First-principles data

formula & space group & case & theory & result \\
\hline
MoLaN₃ & Pmc2₁ & +0.8% uniaxial strain along [010] & r2SCAN meta-GGA & static dielectric constant 78.1 \\
MoCs₂Cl₄Br₂ & I4/mmm & - & r2SCAN meta-GGA & lowest optical phonon at the zone centre (negative if imaginary) 37.05 cm⁻¹ \\